## SiH₂I₂ adsorbate on the CoSi(100) slab with mixed Co–Si termination and a pre-existing adlayer of 3.4 CO units per nm², slab cell with a surface area of 1.17 nm²
rev-vdW-DF2 results
remark: an adsorbed state may be short-lived
q_Bader(ads): -0.04 e
adsorbate-induced work function change: -0.04 eV
highest adsorbate normal-mode frequency (harmonic approximation): 2114 cm⁻¹

## monolayer WSe₂, one impact of a neutral 25 eV Kr atom, normal incidence, impact line 0.51 Å from a top Se atom and 1.48 Å from a W atom 1.7 Å below the top, slab at 0 K
r2SCAN molecular dynamics results
remark: one trajectory, not a mean
maximum depth d_max of Kr below the topmost host atom (negative above it): -1.13 Å
shortest distance reached between the projectile and any selenium atom: 1.80 Å
shortest distance reached between the projectile and any tungsten atom: 3.07 Å
energy of the most energetic Se recoil in the target: 10.92 eV
energy of the most energetic W recoil in the target: 6.04 eV

## loss of one Cl atom from adsorbed AlH(CH₃)₂Cl to the surface, forming AlH(CH₃)₂* and Cl*, on Al-terminated Ni₂Al₃(101̄1)
harmonic transition-state theory on rev-vdW-DF2 results
remark: this method missed its lab check on barriers; an earlier saddle may be higher
log10(k_f/s⁻¹) at 200 °C: 11.3
log10(k_f/s⁻¹) at 300 °C: 11.5
log10(k_f/s⁻¹) at 400 °C: 11.6
log10(k_rev/s⁻¹) at 300 °C, per site at unit coverages: 9.7

## excess oxygen atom in a-Ru₈₀P₂₀, one cell, most stable site, distances to neighboring Ru atoms 1.97, 2.01, 2.01 and 2.04 Å, without ZPE correction
PBEsol on rescaled r2SCAN geometries results
remark: not checked against measurements; a learned potential made the glass
solution energy E_s per dissolved atom at the energetically preferred site, from O₂ gas (spin S = 1): -0.60 eV

## bare rutile SnO2(110), ordered monolayer of the amine C12H27N (R-NH2 → RNH2*, R = dodecyl)
BEEF-vdW on rev-vdW-DF2 geometries results
remark: not checked against measurements; sensitive to the slab's thickness; a small difference, which magnifies errors
ΔE_rxn per additional molecule for a coverage change from 2.33 to 3.11 nm⁻² (exothermic if negative): -1.3 eV

## α-cristobalite SiO₂(101) surface with 4.9 single silanol groups/nm², reaction O-Zr(C5H5)(NMe2)2* + O → O-Zr(C5H5)(NMe2)(NMeCH2)* + OH (hydrogen abstraction by a radical; following O-H* + ZrCp(NMe2)3 → O-Zr(C5H5)(NMe2)2* + HNMe2; the grafted Zr is bonded to one O of the surface), A_cell = 1.63 nm²
r2SCAN+rVV10 results
E_HOMO (slab, vs. vacuum, before reaction): -5.35 eV
lowest unoccupied eigenvalue of the slab prior to the step (E_vac = 0): -1.30 eV
vacuum-aligned highest occupied eigenvalue of the slab in the final state without any gas-phase product: -3.67 eV
E_LUMO of the reacted slab vs. vacuum (any gas-phase product removed): -2.24 eV

## monoclinic HfO₂, Cuᵢ–N(O) complex, q = 0, 4-fold coordinated O site, host O–Hf bond lengths 2.14–2.25 Å
DFT (r2SCAN) results
remark: such values missed their lab check
defect-induced change in the 1s binding energy of one oxygen atom 3.3 Å from the center of the defect (initial-state model, relative to the perfect crystal): -0.08 eV
defect-induced change in the 1s binding energy of one oxygen atom 3.4 Å from the center of the defect (initial-state model, relative to the perfect crystal): 0.04 eV
defect-induced change in the 1s binding energy of one oxygen atom 3.5 Å from the center of the defect (initial-state model, relative to the perfect crystal): 0.06 eV
defect-induced change in the 1s binding energy of one oxygen atom 5.3 Å from the center of the defect (initial-state model, relative to the perfect crystal): 0.15 eV

## Al vacancy near the interface of pseudomorphic Al₀.₂₅Ga₀.₇₅N on GaN(0001), in Al₀.₂₅Ga₀.₇₅N, 1.0 Å from interface 2 (GaN (0001̄), N face, against Al₀.₂₅Ga₀.₇₅N), 4 N neighbours
TASK results
remark: one site in one model; shallow levels aren't counted; the defect moves or rebonds away from this site
stable charge state q at E_F = E_V (GaN): 3 e
stable charge state for the Fermi level at the GaN conduction band minimum: -3 e

## clean (110) surface of molybdenum, band of the wag of H bonded to Mo and Si (one mode per cell) at the reacting site after the step SiH3* → SiH2* + H* (earlier: SiH4 dissociates at its bond to H), 1.1 nm² per periodic cell
r2SCAN+rVV10 results
remark: the product may have lower forms
portion of the band attributable to the stated motion: 75 %

## clean (0001) surface of ruthenium, band of the skeletal bend at W bonded to five F and three Ru (mixed with the Ru-F stretch of F bonded to Ru and W; the higher in wavenumber of 2 such; one mode per cell) at the reacting site after the step WF6 → WF5* + F*, 1.0 nm² per periodic cell
rev-vdW-DF2 results
remark: not checked against measurements; the product may have lower forms
IR intensity per cell from the dynamic dipole normal to the surface: 0.0 km/mol

## wurtzite GaN (P6₃mc), Mn(Ga)–F(N) complex, charge +2, spin 2, about Cs symmetry, nucleus: Mn with 3 N at 1.90 to 1.92 Å and 1 F at 2.29 Å, part of the defect and with the most spin
PBEsol on HSE06 geometries results
remark: transition-metal guests' couplings missed their lab check; the orbital term is left out, and may be large
isotropic part of the manganese-55 hyperfine interaction: 22.5 MHz
axial hyperfine constant b(⁵⁵Mn) (A∥ = A_iso + 2b): 21.2 MHz

## amorphous In-Ga-Zn oxide (In:Ga:Zn = 4:2:3), In atom (bonded to 6 O; to 5 O without the defect; 2.79 Å from the defect) at interstitial H (charge -1; as a hydroxyl; nearest metals Zn at 2.4 Å, In at 2.7 Å, In at 2.8 Å, In at 2.8 Å and Ga at 3.4 Å)
DFT (r2SCAN) results
remark: not checked against measurements; a learned potential made the glass; it may ionize in a larger cell; metals trap two of the electrons, and in HSE06 such forms are almost never as stable as charge +1; includes a lasting rearrangement of the glass; without the cell's charged background, about 0.2 eV higher per unit of positive charge; with the core hole its sign may differ
initial-state In 1s binding energy relative to the average for indium in the defect-free film: 0.28 eV
initial-state In 1s core-level binding energy shift relative to the same atom in the defect-free structure: 0.10 eV

## amorphous Si3N4 with 4.3 NH2 and 4.3 NH per nm², C atom (in a molecule with no bond to the surface; bonded to 3 H and C; one of 2 alike) of intact adsorbed Ru(EtCp)2, coverage 0.86 per nm²
r2SCAN+rVV10 results
remark: one small patch, and a learned potential made the glass; the surface is metastable, as it has a lower form
carbon–hydrogen bond length: 1.09 Å
r(C-C): 1.52 Å
Δz above the uppermost heavy atom of the adsorbate-free surface: 1.9 Å

## bilayer of a-Al₂O₃ on top of a-InGaZnO₄, O atom (bonded to 1 H at 0.96 Å, 1 In at 2.14 Å and 1 Zn at 2.26 Å; bonded to the added H; 4.7 Å into the amorphous InGaZnO4 from the interface) at C on O's site with added H (charge +5; 2.7 Å into the amorphous InGaZnO4 from the interface) in a stack
HSE06 ΔSCF results
remark: atoms' shifts narrowly missed their lab check; one small model of the interface; includes a wider rearrangement of the stack; atoms move off their sites
O 1s binding energy shift relative to the average inside the defect-free amorphous InGaZnO₄: 1.87 eV

## tantalum cluster containing 6 atoms, supported on rhodium(111), before reaction with the surface
DFT (PBEsol) results
remark: the same calculation in r2SCAN+rVV10 missed its lab check; a larger cell may hold a lower, longer shape
energy of the heaped or upright form relative to the flat-lying form: 0.43 eV

## amorphous Ti24W36N40, melt-quenched, atoms at rest
LDA + Kubo-Greenwood on PBEsol geometries results
remark: the same calculation in r2SCAN missed its lab check on glasses; its elements have begun to separate, so it may depend on the cell's size; a learned potential made the glass
residual electrical resistivity: 222 uOhm cm